DFT results

r2SCAN+rVV10 gives a neutral Ge vacancy (VGe) in GeSiTe3 (P-31m) a ΔM_tot per vacancy of 0.00 Bohr magnetons.
r²SCAN predicts that a neutral Ca vacancy (VCa) in Au6Ca2Sb (P-3m1) has a ΔM_tot per vacancy of 0.00 Bohr magnetons.
r²SCAN gives a neutral O vacancy (VO) in Ni3TeO6-type WFeMn2O6 a ΔM_tot per vacancy of 0.00 Bohr magnetons.
r²SCAN gives a neutral N vacancy in CdGeN2 (Pna21) (remark: unsure) a ΔM_tot per vacancy of 0.00 Bohr magnetons.